Computed values

| Formula | Space group | Case | Functional | Remark | Result |
|---|---|---|---|---|---|
| Ni3AsS | Pmc21, No. 26 | - | HSE06 hybrid DFT | - | average DOS within approximately ±0.2 eV of the Fermi level 0.523 states/eV per atom |
| Hf3ZrS7Se | P3m1 | Sb substituting for Hf (site 2 of 3), 1 in 12 | rVV10 | - | calculated energy separation between the highest filled and lowest empty states 0.000 eV |
| Y2Sc3GaN6 | C2/m, No. 12 | neutral Sc vacancy (VSc) (site 1 of 2), 36-site supercell, all Δμ = 0 relative to the elemental phases | MS0 | doubtful: it includes the strain energy of another functional's geometry | E_f 8.21 eV |
| In3Ga5Te4Se4 | Pm | I substituting for Se (site 4 of 4), 1 in 8 | r2SCAN+D3(BJ) | doubtful | energy of substitution 1.18 eV |
| LuPdSn | P31m, No. 157 | neutral interstitial Lu (Lu_i), 27-site supercell | rMS-RPBEl | - | average DOS within approximately ±0.4 eV of the Fermi level 0.388 states/eV per atom |
| FeMnAl2 | P4/mmm | Pt substituting for Fe, 1 in 8 | r2SCAN meta-GGA | doubtful: the cells may be in different spin or electronic states, so their differences needn't come from the stated change | energy of substitution -2.24 eV |
| MnCo3Fe6Ni6 | I4mm | - | r2SCAN meta-GGA | - | ρ 8.426 g/cm^3; average nearest-neighbor distance ⟨d_NN⟩ 2.470 Å; unit cell dimension a 4.979 Å; cell length c 14.61 Å; average nearest-neighbor distance around Mn (CN = 12) 2.553 Å; average nearest-neighbor distance around Co (CN = 12) 2.511 Å |
| Y2SSe2 | Cmcm | - | r2SCAN meta-GGA | - | unit cell dimension a 3.969 Å; cell parameter along the b axis 13.07 Å; cell length c 9.534 Å |
| Ti4Ru2NiAl9 | P4mm, No. 99 | - | optB88-vdW | - | average DOS within approximately ±0.4 eV of the Fermi level 0.689 states/eV per atom |
| Y6Si2SbTe3 | P-1, No. 2 | neutral antisite Sb on the Te sublattice (SbTe) (site 1 of 2), 36-site supercell | MVS | - | average DOS within approximately ±0.4 eV of the Fermi level 0.168 states/eV per atom |
| Ni8In | I4/mmm | - | PET-OMat-S (machine-learned potential) | - | compression modulus 178 GPa |
| Fe2Co3Ge | P-3m1 | (10-10) surface, 13.8 Å film | r2SCAN meta-GGA | - | average DOS within approximately ±0.2 eV of the Fermi level 0.370 states/eV per atom; DOS spin polarization near E_F -16.21 %; maximum spin magnetic moment on a single atom 3.091 Bohr magnetons |
| In3Ga2AlAs6 | P2, No. 3 | Pb replacing In (PbIn) (site 2 of 2), 1 of 6 replaced | PBEsol+D3(BJ) | - | calculated energy separation between the highest filled and lowest empty states 0.000 eV |
| AsSeCl | P63mc, No. 186 | two-dimensional crystal, N = 2 layers | HISS | - | calculated energy band gap 1.11 eV |
| CoMn | Pm-3m, No. 221 | - | r2SCAN meta-GGA | - | total magnetic moment per atom 2.03 μB/atom |
| MgSnSi2O6 | R3 | - | SevenNet-l3i5+D3(BJ) (machine-learned potential) | - | C11 242.4 GPa; C12 83.01 GPa; C13 8.29 GPa; C33 30.18 GPa; C44 -4.05 GPa |